Formula, Symmetry, Case, Theory, Remark, Result
(11-20) hexagonal SrPtSb surface, No. 187, d_slab = 9.0 Å, PBEsol, -, work function Φ 3.9 eV
(10-10) trigonal KBiS2 surface, No. 164, d_slab = 7.0 Å, r2SCAN, -, electron affinity χ 3.4 eV
Ti2Ge, -, "thin film exposing the (10-10) face, thickness of about 12 Å, with substitution of the outermost Ti by Ni", HISS+SOC, doubtful: this k-mesh is coarse for a metal, work function Φ 5.1 eV
tetragonal K2AuBr4, No. 123, -, rSCAN, -, DOS within ~0.4 eV of EF 0.304 states/eV per atom
tetragonal Si11C, No. 115, "phosphorus-on-silicon substitution (P_Si) (site 4 of 6), 1 in every 44 substituted", rev-vdW-DF2, -, DOS within ~0.4 eV of EF 0.121 states/eV per atom
tetragonal Pt2Sn, No. 139, -, PBEsol, -, DOS within ~0.4 eV of EF 0.362 states/eV per atom
trigonal TaWN2, No. 156, -, r2SCAN, -, DOS within ~0.4 eV of EF 0.558 states/eV per atom
rhombohedral MgCd6Se3Te4, No. 160, -, PBEsol, -, computed maximum bandgap in the neighbourhood of the Fermi energy 0.276 eV; computed HOMO-LUMO gap 0.276 eV
monoclinic Au3In3S3TeSe2, No. 8, -, r2SCAN, doubtful: this method may have relaxed the cell to another structure than the given one, bulk modulus 36 GPa
LaSc2Ni, P4/mmm, -, mBEEF, -, computed energy gap 0.0 eV
Ca3Pd7Ag2, C2/m, "neutral Ag interstitial, 36-atom cell, from the pure elements", r2SCAN+SOC, doubtful: it includes the strain energy of another functional's geometry, formation energy 1.0 eV
Ag7Cu2, P-1, "(100) surface, 14.4 Å film", MEAM (force field), doubtful: a label or description may not fit the structure that was computed, surface formation energy 1.0 J/m^2
InSbTe2, -, "arsenic-on-tellurium substitution (As_Te) (5-fold site) in a sheet, 1 in every 16 substituted", HSE06, doubtful: it includes the strain energy of another functional's geometry, substitution energy E_sub 0.5 eV
triclinic Ag4AlGa3Se8, No. 1, -, PBEsol, -, harmonic mean of the directional hole effective masses 0.193 m_0; AgAlSe2–AgGaSe2 mixing energy (Pna21 endmembers as reference) 0.641 meV atom⁻¹
hexagonal CaNiCu4, No. 187, -, v2-sregTM, -, DOS within ~0.4 eV of EF 0.375 states/eV per atom
(10-10) hexagonal Mg2RuGa surface, No. 194, d_slab = 7.5 Å, PBEsol, -, DOS within ~0.2 eV of EF 0.512 states/eV per atom
Al3GaTi2O10, Cm, -, MACE-MPA-0 (machine-learned potential), -, polycrystalline transverse sound velocity 4.551 km s⁻¹; Debye temperature from elastic constants 685.2 K
(100) tetragonal Pb3Sn2SSe4 surface, No. 139, d_slab = 4.2 Å, PBEsol, -, electron affinity χ 3.4 eV
Hf3SnO8, P2, -, mTASK, -, computed maximum bandgap in the neighbourhood of the Fermi energy 5.446 eV; computed HOMO-LUMO gap 5.446 eV
Hf6CuTe2, -, "thin film exposing the (10-10) face, film thickness ~13 Å, plane indexed on the ordered lattice, Ti replacing the outermost Hf atoms", PBEsol, -, average nearest-neighbor distance 2.747 Å; separation of the outermost nuclei along the surface normal 10.94 Å; nearest-neighbour distance from a substitution site to the rest of the slab 2.723 Å
delafossite YCuO2, No. 166, "lead-on-yttrium substitution (Pb_Y), 1 in every 7 substituted", LDA, -, net μ_spin per cell 0.987 μ_B; largest local magnetic moment (spin contribution) 0.096 μ_B
Bi2Se3, R-3c, "(0001) surface, 6.5 Å film", PBEsol, -, ionisation energy 4.9 eV
tetragonal MgPt2Al, No. 139, -, HSE06, -, computed energy gap 0.0 eV
rhombohedral Mo3Co3Al2, No. 155, -, MACE-MPA-0 (machine-learned potential), without LO-TO splitting, maximum zone-center phonon frequency (no LO-TO splitting) 294 1/cm